amorphous mixed oxide of indium, gallium and zinc in the atomic proportions 1:4:1, In atom (bonded to 6 O; 3.69 Å from the defect) at an O vacancy (charge 0; the missing O was bonded to 1 In, 2 Ga and 1 Zn; nearest metals Ga at 1.5 Å, Zn at 1.7 Å, Ga at 2.3 Å, In at 2.3 Å and Ga at 3.5 Å)
functional: LAK on r2SCAN geometries
remark: such values missed their lab check, which had only other elements; a learned potential made the glass
C_Q(¹¹⁵In): -301 MHz

gaseous V(NtBu)F3, name: (tert-butylimido)trifluorovanadium
functional: ωB97M-V//ωB97X-D3(BJ)
remark: not checked against measurements; the double hybrid and the other functionals disagree
ionisation energy (vertical): 10.63 eV

ferroelectric orthorhombic HfO₂, N_{O}-N_{O}, charge -1, spin 1/2, on the O site with 3 Hf at a mean 2.10 Å and the O site with 4 Hf at a mean 2.18 Å, about C1 symmetry, nucleus: Hf with 6 O at 2.02 to 2.24 Å and 1 N at 2.17 Å, 2.17 Å from the atom with the most spin
functional: DD-PBE0 on HSE06 geometries
remark: this charge is never the stable one; the electron may be partly the host's own
N↑ − N↓ in the atom's Voronoi cell: -0.002 electrons

reaction TiCp2* + H* → Ti(Cp)* + CpH* on Si/Ti-terminated Ti5Si3(0001)
functional: harmonic transition-state theory on r2SCAN+rVV10//rev-vdW-DF2
remark: the same calculation in rev-vdW-DF2 missed its lab check on barriers; run without spin, with rev-vdW-DF2's change with spin added; the program warned about an electronic state; the saddle is only one stage's, and another may be higher; a much lower path may exist; DFT didn't follow the whole path
log10(kf/s⁻¹) at 200 °C, per site at unit coverages: -12.0
log10(kf/s⁻¹) at 300 °C, per site at unit coverages: -7.6
log10(kf/s⁻¹) at 400 °C, per site at unit coverages: -4.6
common logarithm of the rate constant of the back reaction in s⁻¹ per site, at 300 °C and unit coverages: 4.8

gas-phase reaction AlMeCl2(C2H4) → AlMeCl2 + C2H4
functional: a collision-limit estimate on ωB97M-V//PBE0-D3(BJ)
remark: not checked against measurements
upper-limit estimate of log10(k∞ / s⁻¹) at T = 200 °C: 12.6

interstitial Hf in amorphous Ta₃₉Al₁₄N₄₇, geometry-optimized from the largest cavities, site average
functional: r2SCAN
remark: a learned potential made the glass
Bader charge of Hf at the transition state of the easiest hop: 1.74 e
VB(Hf) at the TS of the lowest-Ea hop: 13.9 Å3
m_Hf at the transition state (TS) of the lowest-barrier hop: 0 Bohr magnetons
dNN(Hf) at the saddle point of the lowest-barrier hop: 2.08 Å

MoOCl₄_ads + H_ads → MoOCl₃_ads + HCl_ads on mixed Mo/Si-terminated tetragonal MoSi₂(110)
functional: r2SCAN+rVV10//rev-vdW-DF2
remark: this method puts whole depositions too far uphill
ΔE_rxn (species adsorbed separately): 0.38 eV

anatase TiO₂:Zn,Sb (2 Zn and 4 Sb at Ti sites, 12-formula-unit cell), lowest arrangement found, stress-free, space group Cc, the ideal anatase cell's axes a ≤ b
functional: PBEsol
remark: not checked against measurements; includes local shifts around the defects
mean polar displacement Δ_Ti along a: 0.000 Å
mean polar off-centring of titanium along the b axis: 0.002 Å
avg. Ti polar shift ∥ c: 0.014 Å
polarization P from ionic displacements and formal charges: 2.0 μC/cm2

[Ir(SO₄)(H₂O)₅]⁺(aq), octahedral, singlet, ligand bound by 1 sulfuryl O; ligand, in any protonation state: sulfate
functional: ωB97M-V/SMD//B3LYP-D4 with no outer waters
WBO(Ir–O, ligand sulfuryl): 0.46
Ir–Ow Wiberg bond index (min): 0.34
largest Ir–O(water) Wiberg bond index: 0.41

4H-SiC, Sc_{Si}-P_{C}, energetically preferred configuration in each charge state
functional: r2SCAN
remark: not checked against measurements
relaxation volume in charge state 0: 20.4 Å3
dE_f/dε for biaxial strain in the (001) plane, tension positive, q = 0: -681 meV/%
strain coefficient of the formation energy for uniaxial stress along [100], tension positive, charge state q = 0: -272 meV/%

H-decorated V_O near the interface of amorphous Al₂O₃ on SnO(001), 1.1 Å into the a-Al₂O₃ from interface 1
functional: HSE06+D3(BJ)
remark: one site in one model
spin-only total magnetic moment of the supercell, charge state -1: 0.00 Bohr magnetons
closest-neighbor bond length of the H atom, to Al, charge state -1: 1.722 Å
q_IAO(H), charge state -1: -0.25 e

loss of one H atom from adsorbed CH₃CH₂NHCH₃ to the Co/Si-terminated CoSi₂(110) surface, leaving CH₃CHNHCH₃* and H*
functional: RPBE//rev-vdW-DF2
remark: not checked against measurements
ΔE_rxn (species adsorbed separately): 0.26 eV

interstitial O in non-crystalline In₂O₃, site hosting a peroxide (O–O) dimer at q = 0, O neighbours In at 2.21, 2.42 Å and O neighbours In at 2.25, 2.32, 2.56 Å, n-type limit with EF at the CBM, O chemical potential from ½O₂
functional: r2SCAN
remark: a learned potential made the glass; not checked against measurements, and a related check on crystals missed; one site in one model
energy required to form the defect in charge state 0: 0.78 eV
energy required to form the defect in charge state -2: -0.69 eV

amorphous gallium zinc oxide with an atomic Ga:Zn ratio of 1:1, O atom (bonded to 3 Zn; 3.28 Å from the defect) at interstitial H (charge +1; as a hydroxyl; nearest metals Zn at 2.4 Å, Zn at 2.5 Å, Zn at 2.5 Å, Ga at 3.0 Å and Zn at 3.0 Å)
functional: HSE06 on r2SCAN geometries
remark: such values missed their lab check; a learned potential made the glass
¹⁷O quadrupole coupling C_Q (eQV_zz/h): 5.73 MHz

the aqueous equilibrium [Sr(C4H5O6)(H2O)7]⁺ ⇌ [Sr(C4H4O6)(H2O)6] + H2O + H⁺, ligand, in any protonation state: L-tartrate
functional: PBE0-D3(BJ)/SMD//B3LYP-D4 with 12 explicit outer waters
remark: the same calculation in ωB97M-V/SMD missed its lab check; the method's mean absolute error on like measurements is 2.2 log units
acidity constant pK_a at 25 °C: 3.0

Sc in place of one Ta atom 1.2 Å below the Si-terminated TaSi2(10-12) surface
functional: r2SCAN+rVV10 on rescaled rev-vdW-DF2 geometries
remark: the same calculation in rev-vdW-DF2 missed its lab check on pure metals
formation energy of substitutional Sc on the Ta site (referenced to the elemental solids): -0.39 eV
seg. energy (ref. like site at depth 4.2 Å, negative favors this site): -0.96 eV

reaction Ni(CH2CHCH2)(Cp)* → Ni(CH2CHCH2)* + (Cp)* on Ni-terminated δ-Ni2Si(100) (axes b < a < c) precovered with 22.9 Ni per nm², 1.05 nm² surface supercell
functional: r2SCAN+rVV10//rev-vdW-DF2
remark: the same calculation in rev-vdW-DF2 missed its lab check on clean surfaces' barriers; may include the slab's own magnetism; the program warned about an electronic state
energy of the activated complex relative to the reactant in the gas phase: -3.92 eV

β-Si3N4(0001) with 6.0 NH2 and 6.0 NH per nm², those unreacted N-H bonds that were held in place (22 per cell) around the step N-H* + SiMe2(NMe2)2 → N-SiMe2(NMe2)* + HNMe2, 1.5 nm² cell
functional: finite-field PBEsol
remark: not checked against measurements; the product may have lower forms; each bond is taken as a local mode
total IR intensity of their stretching modes after the reaction step (electric field normal to the surface): 193 km/mol

zinc-blende GaSb in F-43m, Sc on Ga's site
functional: r2SCAN+rVV10 with HSE06 band edges
only stable charge state: 0.00 e

amorphous indium gallium oxide with an atomic In:Ga ratio of 1:2, Ga atom (bonded to 4 O; 2.87 Å from the defect) at an O vacancy holding one H (charge -1; as H on metal; the missing O was bonded to 3 Ga; nearest metals Ga at 1.6 Å, In at 2.2 Å, Ga at 2.3 Å, Ga at 2.9 Å and Ga at 3.4 Å)
functional: LAK on r2SCAN geometries
remark: such values missed their lab check; a learned potential made the glass; metals trap two of the electrons, and in HSE06 such forms are almost never as stable as charge +1; the sign means little, as η is near 1
C_Q(⁷¹Ga): -14.8 MHz

bond-breaking step H₂O* → OH* + hydrogen adatom on rhodium (211) with a preadsorbed CH₂CHCH₂ density of 2.8 nm⁻², 1.07 nm² surface supercell
functional: harmonic transition-state theory on rev-vdW-DF2
remark: this method missed its lab check on clean surfaces' barriers; any barrier to entering the layer is left out
common logarithm of the reaction probability per surface collision from the gas phase at 300 °C, layer blocking not included: -4.1

GaAs, Sn_{Ga}-O_{As}, charge +1, spin 1/2, about C3v symmetry, nucleus: As with 3 Ga at 2.46 to 2.47 Å and 1 Sn at 2.61 Å, 2.61 Å from the atom with the most spin, mean of 3 alike
functional: PBEsol on HSE06 geometries
remark: this charge is never the stable one; the isotropic part lacks core polarization; in a test radical the isotropic part was over 25% off the all-electron value
isotropic part of the ⁷⁵As hyperfine interaction: 11.5 MHz
b(⁷⁵As) (anisotropic hf term, A∥ = a + 2b): 27.1 MHz

surface reaction CCHCH₂CHCCHCHCO_ads → CHCHCCHCH₂CHC_ads + CO_ads over Pt(111)
functional: harmonic transition-state theory on r2SCAN+rVV10//rev-vdW-DF2
remark: the same calculation in rev-vdW-DF2 missed its lab check on barriers
log10 k_fwd (s⁻¹) at 200 °C: 5.0
log10 k_fwd (s⁻¹) at 300 °C: 6.6
log10 k_fwd (s⁻¹) at 400 °C: 7.7
common logarithm of the rate constant of the back reaction in s⁻¹ per site, at 300 °C and unit coverages: -0.8

InP, P_{In}-C_{P}, charge +1, C3v symmetry, local vibrational mode: the 2nd highest of 8 found about its light atoms, 2-fold degenerate
functional: RPBE at r2SCAN's lattice
remark: further local modes may be missing
harmonic vibrational frequency (64-site supercell, single k-point): 450 cm-1